Simulation summary

Calculations on the (01-11) surface of CeCl6Cs2 (P-3m1, no. 164) (top layer 2 Cl, then Cl, from the bulk band edges) with hybrid DFT (HSE06) yield an EA of 5.16 eV. With DFT (r2SCAN), we obtain for the (011) surface of LiLa2HO3 (Immm) (ending in LiH over O, from the bulk band edges) an EA of 2.90 eV. Calculations on the (001) surface of HN2P (P212121, no. 19) (top layer H, then N and P, from the bulk band edges) with DFT (r2SCAN) yield an EA of 1.81 eV. Calculations on the (01-12) surface of ScInW2O8 (P-3m1) (ending in O over O, from the bulk band edges) with r2SCAN+U yield an EA of 3.45 eV. Calculations on the (001) surface of Bi2O2(SO4) (C2/c) (ending in Bi over O, from the bulk band edges) with DFT (r2SCAN) yield an EA of 2.60 eV. Calculations on the (100) surface of MnV4Se8 (F-43m) (ending in 2 Se over 2 Se and 2 V, from the bulk band edges) with hybrid DFT (HSE06) yield an EA of 4.88 eV. With DFT (r2SCAN), we obtain for the (001) surface of Mg3Ta2O8 (C2/c) (ending in half a plane of Mg over 2 O, from the bulk band edges) an EA of 2.51 eV. Calculations on the (010) surface of orthorhombic F3Y (Pnma, no. 62) (top layer F, then YF, from the bulk band edges) with hybrid DFT (HSE06) yield an EA of 0.52 eV. Calculations on the (001) surface of O6WY2 (P212121, no. 19) (top layer 2 O, then O, from the bulk band edges) with DFT (r2SCAN) yield an EA of 4.45 eV. With r2SCAN+rVV10, we obtain for the (001) surface of LaYSe3 (Pnma) (ending in Y over Se, from the bulk band edges) an EA of 3.97 eV. Calculations on the (010) surface of pinchite (Cl2Hg5O4) (top layer half a layer of Hg, then Cl, from the bulk band edges) with DFT (r2SCAN) yield an EA of 6.03 eV. Calculations on the (100) surface of β-PtI2 (P21/c) (ending in I over Pt, I and I, from the bulk band edges) with hybrid DFT (HSE06) yield an EA of 4.07 eV.